Computed values

crystal & space group & case & method & remark & result \\
\hline
In2O3(111) (bixbyite, Ia-3, fluorinated surface, 3.4 F/nm²) & - & reaction In(CH3COO)2* + F* + CH3COOH(g) → In(CH3COO)3* + HF(g) at a top In atom (originally bonded to 3 O and 3 F), 1.78 nm² cell & HSE06-D3(BJ)//r2SCAN+rVV10 & not checked against measurements; a state may be metastable & reaction energy for uptake of the ligand -0.19 eV \\
SnF4(001) & - & top Sn atom (originally bonded to 6 F) carrying 1 NMe3, 1.65 nm² cell & r2SCAN+rVV10 & - & Bader charge of the Sn atom 2.72 e; sum of the Bader charges of the ligands 0.37 e; outward movement of the Sn atom 0.25 Å; shortest Sn-surface bond distance, d_min 2.09 Å; Nb(Sn–surface), remaining 5 \\
gas-phase ligand metathesis Hf(N(CH3)2)4 + SiH(CH3)3 → HfH(N(CH3)2)3 + Si(CH3)3(N(CH3)2) & - & - & ωB97X-D3(BJ) & - & entropy change from separated reactants to the transition state on the singlet potential energy surface at 298 K and 1 bar -231.2 J/(mol K); ZPE correction to the singlet barrier height measured from the isolated reactants 14.8 kJ mol⁻¹ \\
hydroxylated monoclinic ZrO2(-111), with 2.3 terminal OH, 2.3 bridging OH and 2.3 H2O per nm² & - & reaction O-H* + MgCp2 → O-Mg(C5H5)* + CpH (first ligand exchange), 1.33 nm² cell & RPBE//r2SCAN+rVV10 & not checked against measurements & energy of the separated products relative to the separated reactants -0.59 eV; reaction energy from separated reactants to adsorbed products, before desorption -0.30 eV; product desorption energy -0.29 eV \\
bare Ru(0001) & - & band of the up-and-down vibration of H bonded to three Ru (one mode per cell) at the reacting site after the step NMe2* → MeN=CH2* + H* (earlier: NMe2 is adsorbed alone), 1.0 nm² cell & rev-vdW-DF2 & such values missed their lab check in r2SCAN+rVV10; the product may have lower forms & harmonic vibrational frequency 1167 cm^-1 \\
α-cristobalite SiO2(101) slab with single (Q3) silanols at a coverage of 4.9 nm⁻² & - & Si atom (in C3H9ClSbSiTe; bonded to 3 C and Te) of the adsorbed product of the step O-SbCl2* + Te(SiMe3)2 → O-SbCl(Te(SiMe3))* + SiMe3Cl (earlier: SbCl3 binds at O-H and loses Cl as HCl), coverage 0.61 per nm² & PBEsol ΔSCF on r2SCAN+rVV10 geometries & not checked against measurements; the product may have lower forms; less sure, as electrons probably drifted into a level that the hole pulls down & core-level Si 2p3/2 binding-energy shift (relative to Si bonded to 3 C and Te in gaseous Te(SiMe3)2) -0.09 eV \\
the reaction MoBr2* → MoBr* + Br* on Si-terminated Mo5Si3(110) & - & - & harmonic transition-state theory on rev-vdW-DF2 & this method missed its lab check on barriers & log₁₀ of the forward rate constant kf (s⁻¹) at 200 °C -1.7; log₁₀ of the forward rate constant kf (s⁻¹) at 300 °C 0.8; log₁₀ of the forward rate constant kf (s⁻¹) at 400 °C 2.6; log10 of the site-normalized backward rate constant in s⁻¹ at unit coverages, 300 °C 4.8 \\
Ge & Fd-3m & Au on Ge's site at the 90° Shockley partial, Burgers vector 1/6⟨112⟩, line along ⟨110⟩, glide plane (111), core structure: glide set, with the double-period reconstruction, one defect per 16.1 Å of line & r²SCAN & not checked against measurements & charge transition level ε(+1/0) in the bulk, relative to the VBM 0.05 eV; charge transition level ε(0/-1) in the bulk, relative to the VBM 0.14 eV \\
cubic SrTiO3 & Pm-3m & Pb-for-Ti substitution (PbTi), in the growth that favours it most, with chemical potentials relative to the elements of -1.39 eV for Pb and -8.87 eV for Ti & r2SCAN with HSE06 band edges & not checked against measurements & formation energy E_f of the defect with charge 0 for a Fermi level at the top of the valence band 1.04 eV; formation energy E_f of the defect with charge -2 for a Fermi level at the top of the valence band 7.25 eV; formation energy with the Fermi level at midgap 1.04 eV \\
m-HfO2 & - & C-Sc pair (CO–ScHf), in its lowest form at each charge & DD-r2SCAN & the supercell may bias an open shell's anisotropy; not checked against measurements & algebraically smallest eigenvalue of Pij, the elastic dipole tensor, in the +2 charge state with EF at the valence-band edge (positive if the crystal expands) -8.9 eV; elastic dipole P_mid (intermediate eigenvalue, positive for outward expansion of the crystal), charge +2, EF = VBM -0.2 eV; largest principal value of the elastic dipole tensor in charge state +2 with the Fermi level at the VBM (positive for lattice expansion) 3.0 eV \\
decomposition of adsorbed RuH(PF3)3 to adsorbed RuH(PF3)2 and adsorbed PF3 on Al/Ru-terminated RuAl(110) & - & - & optB88-vdW//rev-vdW-DF2 & the same calculation in rev-vdW-DF2 missed its lab check; an earlier saddle may be higher & intrinsic activation energy of the surface step, from the adsorbed reactant 0.26 eV \\
glassy Zr2Al2O7 & - & reaction Al-O + H2 → Al-H + H-O of one molecule with one Al-O bond, at one 1.81 Å bond picked for a low product, with the attacked Al bonded to 5 O, and the leaving O to 2 Al and 1 Zr at angles of 104° and 136° to the bond, with the molecule beside it, before it reacts & r2SCAN+rVV10 & a learned potential made the glass & Bader charge on the attacked Al atom 2.50 e; AIM charge on the departing oxygen atom -1.55 e; Bader charge on the attacking H atom of the molecule 0.08 e; partial charge (Bader) on the transferred H -0.15 e \\
unsupported (0001) film of hexagonal (P-3m1) La2O3, 8 cation layers thick & - & indexed on a 3.9 × 3.9 × 6.1 Å cell, bare & one-shot HSE06 on r2SCAN+rVV10 orbitals and geometries & not checked against measurements; the k-mesh can miss a band edge & EA (bulk band edge, mean of both faces) 0.89 eV \\
Si₂Ge-back-bonded Ge dangling bond near the interface of SiO2 with strain-free Si0.25Ge0.75(001) & - & 0.9 Å into the Si0.25Ge0.75 from interface 1, total charge 0, reaction: Ge-H + H′2 → Ge-H′ + HH′ & r²SCAN & one path at one site in one model; the same calculation in HSE06 missed its lab check & activation energy of the forward reaction 3.00 eV \\
InAs & F-43m & under a constant hydrostatic pressure of 8 GPa, in tension along [111], other stresses relaxed, stress and strain counted from the hydrostatic state & r²SCAN & - & d_min(In–As) at peak stress (neighbor pairs of the unstrained lattice) 2.61 Å; length of the longest original In–As bond at the stress maximum 2.94 Å \\
Si–O cleavage reaction Si(CH3)(OH)2–OSi(OH)3 + HF2⁻ + NH4⁺ in water (cluster model of low-κ OSG) & - & 3 further explicit waters, etchant at 1 mol/L, its parts already together, associative path & PBE0-D3(BJ)/SMD//B3LYP-D4 & this method missed its lab check & complexation free energy at 25 °C (reactant complex minus separated reactants) -6.5 kJ mol⁻¹; Gibbs activation energy ΔG‡ of TS1 measured from the separate reactants (2 H transfers with formation of the Si-F bond, 25 °C) 53.5 kJ mol⁻¹; Gibbs free energy of the first intermediate (adduct) relative to the separated reactants at 25 °C 29.9 kJ mol⁻¹; ΔG(separated reactants → TS2) at 25 °C (H transfer) 45.7 kJ mol⁻¹; ΔG(separated reactants → adduct Int2) at 25 °C 38.8 kJ mol⁻¹; free energy of the H-transfer transition state TS3 relative to the isolated reactants at 25 °C 47.6 kJ mol⁻¹ \\